{"formula": "a-In-Ga-O (cation ratio In:Ga = 1:1)", "case": "O atom (bonded to 2 In and 1 Ga; 1.44 Å from the defect) at interstitial H (charge +1; as a hydroxyl; nearest metals Ga at 2.4 Å, Ga at 2.7 Å, In at 2.8 Å, In at 2.8 Å and In at 2.8 Å)", "xc": "r2SCAN", "remark": "such values missed their lab check; a learned potential made the glass", "¹⁷O NMR quadrupolar coupling parameter C_Q [MHz]": 2.44, "electric-field-gradient (EFG) asymmetry η": 0.78}